First-principles data

formula, symmetry, method, formation energy [eV/atom]
Gd2Mo4Si3C3, Cmcm, PBE+U, -0.36